Computed values

Formula; Symmetry; Method; Remark; Formation energy per atom [eV atom⁻¹]
HfTiN2S; I4mm, tetragonal; PET-OMAD-S (machine-learned potential); -; -1.52
La2Co4Ge3As; Amm2; HSE06 hybrid DFT; doubtful; -0.71
Sc2CuGa3 intermetallic; P3m1, trigonal; DFT (PBEsol); -; -0.61
HfRh3B (hafnium rhodium boride); Pm-3m, cubic; mBEEF; -; -0.84
BaCaBO3F; P-6, hexagonal; r2SCAN meta-GGA; -; -3.30
AlSiTe3; C2/m, monoclinic; rVV10; -; -0.22
AgBaOH; P4/nmm; HSE06 hybrid DFT; doubtful: it includes the strain energy of another functional's geometry; -1.14
NiCu3Ag; Cm; DFT-LDA; doubtful: it includes the strain energy of another functional's geometry; 0.10